## amorphous GaZnO_x (Ga/Zn = 1/5), Ga atom (bonded to 4 O at 1.83 to 1.88 Å), pristine structure from quench run 5
r2SCAN meta-GGA results
remark: such values missed their lab check; a learned potential made the glass; the sign means little, as η is near 1
quadrupole coupling C_Q of ⁷¹Ga: -8.1 MHz
field-gradient asymmetry η: 0.97

## amorphous GaZnO_x (Ga/Zn = 2/1), Ga atom (bonded to 4 O; 3.51 Å from the defect) at an O vacancy holding one H (charge +1; as H on metal; the missing O was bonded to 3 Ga; nearest metals Ga at 1.6 Å, Ga at 2.7 Å, Ga at 3.2 Å, Ga at 3.4 Å and Zn at 3.4 Å)
LAK on r2SCAN geometries results
remark: such values missed their lab check; a learned potential made the glass
quadrupole coupling C_Q of ⁷¹Ga: -23.6 MHz

## amorphous In-Ga oxide (In:Ga = 1:1), Ga atom (bonded to 4 O; 3.05 Å from the defect) at interstitial H (charge -1; as a hydroxyl; nearest metals Ga at 2.4 Å, In at 2.5 Å, In at 2.6 Å, Ga at 3.1 Å and In at 3.2 Å)
HSE06 on r2SCAN geometries results
remark: such values missed their lab check; a learned potential made the glass; metals trap two of the electrons, and in HSE06 such forms are almost never as stable as charge +1; includes a lasting rearrangement of the glass
quadrupole coupling C_Q of ⁷¹Ga: 20.1 MHz

## amorphous multicomponent oxide with In, Ga and Zn cations in a mole ratio of 3:2:1, Ga atom (bonded to 4 O; 2.79 Å from the defect) at interstitial H (charge +1; as a hydroxyl; nearest metals Ga at 2.4 Å, Zn at 2.7 Å, In at 2.7 Å, Ga at 2.8 Å and In at 3.2 Å)
r2SCAN meta-GGA results
remark: such values missed their lab check; a learned potential made the glass
quadrupole coupling C_Q of ⁷¹Ga: 8.8 MHz
field-gradient asymmetry η: 0.64

## amorphous In-Ga oxide (In:Ga = 2:1), Ga atom (bonded to 5 O; 3.27 Å from the defect) at interstitial H (charge +1; as a hydroxyl; nearest metals In at 2.6 Å, In at 2.8 Å, In at 2.8 Å, Ga at 3.3 Å and In at 3.6 Å)
r2SCAN meta-GGA results
remark: such values missed their lab check; a learned potential made the glass
quadrupole coupling C_Q of ⁷¹Ga: 21.3 MHz
field-gradient asymmetry η: 0.26

## a-Ga2O3, Ga atom (bonded to 4 O at 1.80 to 1.83 Å), pristine structure from quench run 7
r2SCAN meta-GGA results
remark: such values missed their lab check; a learned potential made the glass
quadrupole coupling C_Q of ⁷¹Ga: 13.5 MHz
field-gradient asymmetry η: 0.64

## amorphous InGaO_x (In/Ga = 1/5), Ga atom (bonded to 5 O; 3.42 Å from the defect) at an O vacancy holding one H (charge -1; as H on metal; the missing O was bonded to 3 Ga; nearest metals Ga at 1.7 Å, Ga at 1.8 Å, Ga at 2.2 Å, In at 3.2 Å and Ga at 3.4 Å)
r2SCAN meta-GGA results
remark: such values missed their lab check; a learned potential made the glass; metals trap two of the electrons, and in HSE06 such forms are almost never as stable as charge +1
quadrupole coupling C_Q of ⁷¹Ga: -18.4 MHz
field-gradient asymmetry η: 0.53

## amorphous multicomponent oxide with In, Ga and Zn cations in a mole ratio of 2:3:1, Ga atom (bonded to 4 O; 3.86 Å from the defect) at interstitial H (charge +1; as a hydroxyl; nearest metals Zn at 2.3 Å, Ga at 2.6 Å, In at 2.6 Å, In at 2.7 Å and Ga at 2.9 Å)
r2SCAN meta-GGA results
remark: such values missed their lab check; a learned potential made the glass
quadrupole coupling C_Q of ⁷¹Ga: 10.0 MHz
field-gradient asymmetry η: 0.51

## amorphous In-Ga-Zn oxide (In:Ga:Zn = 2:1:1), Ga atom (with a share of the trapped electrons; neighbours O at 1.86, 1.88 and 2.03 Å; nearest metal Ga at 2.48 Å; 1.64 Å from the defect) at an O vacancy holding one H (charge -1; as H on metal; the missing O was bonded to 1 In, 2 Ga and 1 Zn; nearest metals Ga at 1.6 Å, Ga at 1.6 Å, Zn at 2.1 Å, In at 2.1 Å and In at 3.7 Å)
r2SCAN meta-GGA results
remark: such values missed their lab check; a learned potential made the glass; it may ionize in a larger cell; metals trap two of the electrons, and in HSE06 such forms are almost never as stable as charge +1
quadrupole coupling C_Q of ⁷¹Ga: -22.6 MHz
field-gradient asymmetry η: 0.76

## amorphous multicomponent oxide with In, Ga and Zn cations in a mole ratio of 1:4:1, Ga atom (bonded to 4 O; 3.76 Å from the defect) at an O vacancy (charge 0; the missing O was bonded to 2 Ga and 1 Zn; nearest metals Ga at 1.5 Å, Ga at 1.6 Å, Zn at 2.7 Å, Ga at 3.0 Å and Ga at 3.5 Å)
LAK on r2SCAN geometries results
remark: such values missed their lab check; a learned potential made the glass
quadrupole coupling C_Q of ⁷¹Ga: 20.2 MHz

## amorphous GaZnO_x (Ga/Zn = 1/2), Ga atom (bonded to 4 O at 1.86 to 1.89 Å), pristine structure from quench run 3
HSE06 on r2SCAN geometries results
remark: such values missed their lab check; a learned potential made the glass
quadrupole coupling C_Q of ⁷¹Ga: -4.1 MHz

## amorphous InGaO_x (In/Ga = 1/2), Ga atom (bonded to 4 O at 1.80 to 1.94 Å) (the lower in coupling of 2 such), pristine structure from quench run 3
r2SCAN meta-GGA results
remark: such values missed their lab check; a learned potential made the glass
quadrupole coupling C_Q of ⁷¹Ga: 22.1 MHz
field-gradient asymmetry η: 0.54

## amorphous Ga-Zn oxide (Ga:Zn = 5:1), Ga atom (bonded to 5 O; 3.95 Å from the defect) at an O vacancy (charge 0; the missing O was bonded to 2 Ga and 1 Zn; nearest metals Ga at 1.6 Å, Ga at 1.6 Å, Zn at 2.3 Å, Ga at 2.9 Å and Ga at 3.2 Å)
HSE06 on r2SCAN geometries results
remark: such values missed their lab check; a learned potential made the glass
quadrupole coupling C_Q of ⁷¹Ga: -11.7 MHz

## amorphous InGaZnO4 of low density (5.53 g/cm³), Ga atom (bonded to 4 O; 3.18 Å from the defect) at an O vacancy (charge +2; the missing O was bonded to 1 In, 1 Ga and 2 Zn; nearest metals Zn at 1.5 Å, Ga at 2.3 Å, In at 2.4 Å, Ga at 3.2 Å and Zn at 3.3 Å)
LAK on r2SCAN geometries results
remark: such values missed their lab check; a learned potential made the glass
quadrupole coupling C_Q of ⁷¹Ga: -12.9 MHz

## amorphous GaZnO_x (Ga/Zn = 1/1), Ga atom (bonded to 4 O; 3.68 Å from the defect) at interstitial H (charge -1; as H on metal; nearest metals Zn at 1.7 Å, Zn at 1.7 Å, Ga at 2.6 Å, Ga at 3.0 Å and Zn at 3.4 Å)
HSE06 on r2SCAN geometries results
remark: such values missed their lab check; a learned potential made the glass; the structure isn't a minimum in HSE06; usually not the lowest form at this charge
quadrupole coupling C_Q of ⁷¹Ga: -11.6 MHz

## amorphous multicomponent oxide with In, Ga and Zn cations in a mole ratio of 1:1:4, Ga atom (bonded to 4 O; 3.32 Å from the defect) at interstitial H (charge -1; as H on metal; nearest metals Zn at 1.6 Å, Ga at 2.2 Å, Ga at 2.6 Å, Ga at 3.0 Å and Zn at 3.1 Å)
r2SCAN meta-GGA results
remark: such values missed their lab check; a learned potential made the glass; usually not the lowest form at this charge; includes a lasting rearrangement of the glass
quadrupole coupling C_Q of ⁷¹Ga: 13.9 MHz
field-gradient asymmetry η: 0.32